DFT results

When NaCd2AlS4 (I-42m) is calculated with r²SCAN, the mean electron effective mass is 0.24 electron masses. We ran r²SCAN on La2IrPd3Ga4 (P-4m2) and found that its states at the Fermi level is 0.64 per eV per atom. When AuSn4SeS2 (#10) is calculated with r²SCAN, the permittivity at 633 nm (ε1) is -4.0 and the permittivity at 633 nm (ε2) is 24. We ran r2SCAN+rVV10 on KNaCuBr3 (#11) and found that its mean Bader basin volume (K) is 20.9 Å³, its mean Bader basin volume (Na) is 9.3 Å³, its mean Bader basin volume (Cu) is 14.4 Å³ and its mean Bader basin volume (Br) is 38.7 Å³. When Y2CoCuGe4 (#38) is calculated with r²SCAN, the permittivity at 633 nm (ε1) is 2.1 and the permittivity at 633 nm (ε2) is 19. We ran r²SCAN on Mg3Hf5 (#25) and found that its electrons outside the atoms per formula unit is 0.16. When BaAu4In4 (#137) is calculated with r²SCAN, the electrons per atom (filled shells, Ba 5p) is 6.0, the band centre from the Fermi level (filled shells, Ba 5p) is -14.24 eV, the electrons per atom (filled shells, Au 5d) is 9.6, the band centre from the Fermi level (filled shells, Au 5d) is -4.85 eV, the electrons per atom (filled shells, In 5s) is 1.3 and the band centre from the Fermi level (filled shells, In 5s) is -5.53 eV. We ran r²SCAN on CsRb3Zn2F9 (#164) and found that its magnetisation is 0.043 T and its spin polarisation at Fermi level is -100 %. When Fe3Ni12Ga (#123) is calculated with r²SCAN (remark: metallic, and in good metals electrons carry most of the heat), the bulk over shear modulus is 2.01, the longitudinal sound speed is 6.22 km/s, the transverse sound speed is 3.40 km/s, the mean sound speed is 3.79 km/s, the Debye temperature is 509 K and the minimum lattice thermal conductivity is 1.5 W/(m K). We ran r²SCAN on Ca3RhSi3 (#63) and found that its plasma frequency is 2.78 eV, its rms Fermi velocity is 3.65 ×10⁵ m/s, its resistivity times mean free path is 24.7 ×10⁻¹⁶ Ω m², its lowest plasma frequency is 1.41 eV, its highest plasma frequency is 3.91 eV and its resistivity times mean free path along best axis is 12.7 ×10⁻¹⁶ Ω m². We ran r²SCAN on Y2VO4(AsO4) (I-4m2) and found that its bulk modulus is 139 GPa. When TiVMoO6 (#102) is calculated with r2SCAN+U, the largest spin moment within a sphere is 1.45 μB, the mean spin splitting in the top 1 eV of filled states is 0.115 eV, the mean spin splitting in the bottom 1 eV of empty states is 0.095 eV and the best other order less best altermagnet is 3.3 meV per magnetic atom.